First-principles data

HCOOH adsorbed on Ir(211) precovered with 1.6 (Cp) per nm², 1.82 nm² cell by rev-vdW-DF2 → shortest bond from adsorbate O to surface Ir 2.14 Å, longest O-C bond length within the adsorbate 1.30 Å, C-H bond length within the adsorbate 1.10 Å, O-H bond length within the adsorbate 1.03 Å